mBEEF predicts that CsMgSb (P4/nmm) has a theoretical smallest valence-to-conduction band gap at the same k-point of 1.288 eV.

PBEsol gives monoclinic AlPt2Ni2 (C2/m, #12) an E_f of -0.47 eV atom⁻¹.

DD-RSH-CAM gives tetragonal GaIn2F5 (I4mm, #107) (uniaxial [110] strain of +2%, laterally clamped) a theoretical energy band gap of 4.69 eV.

PBEsol gives GaAl2N3 (I4/mmm) (remark: without LO-TO splitting) a highest-frequency Γ mode without LO–TO splitting of 709 1/cm.

r2SCAN gives α-calcium fluoride (relaxed from the fluorite structure) a theoretical energy band gap of 7.98 eV. In experiments on it, the band gap is 12.2 eV (fluorite, low temperature).

HSE06 gives trigonal InPdSb (P3m1, #156) a DOS near EF (about ±0.2 eV) of 0.331 states/eV per atom and a mean magnitude of the group velocity on the Fermi surface of 10.61 10⁵ m/s.

r2SCAN predicts that rhombohedral Mn3CrHf2 (R-3m, #166) (uniaxial [1-100] strain of -1.5%) (remark: doubtful) has a DOS near EF (about ±0.2 eV) of 0.602 states/eV per atom, a spin polarization around the Fermi energy of 5.11 %, a largest local spin magnetic moment μ_spin of 2.691 μ_B, a strain-induced change in total energy of 2.382 meV atom⁻¹ and a uniaxial stress (+ tensile, − compressive) of -3.344 GPa.

r2SCAN gives RbInC2O6 (R-3) a mass density of 3.768 g/cm^3, a mean nearest-neighbor separation of 1.530 Å, a lattice parameter a of 4.985 Å, a lattice constant c of 19.68 Å and a ⟨dNN⟩ (In site, 6-fold coordination) of 2.156 Å.

r2SCAN gives monoclinic Cs2CN2 (C2/m, #12) an E_f of -0.61 eV atom⁻¹.

BEEF-vdW predicts that rhombohedral AcRbSeTe (R3m, #160) has an electron effective mass of 0.58 m_e.

r2SCAN gives rhombohedral Al5N2PAs2 (R3m, #160) (at a pressure of 2 GPa) (remark: without LO-TO splitting) a highest-frequency Γ mode without LO–TO splitting of 732 1/cm.

PBEsol gives rhombohedral ordered ScTe0.5S0.5 (R3m, #160) (biaxially strained by -2% in the (11-20) plane) (remark: doubtful: the average over energy may be far from the value at the Fermi level itself, and can even change the other way) a DOS near EF (about ±0.2 eV) of 0.182 states/eV per atom.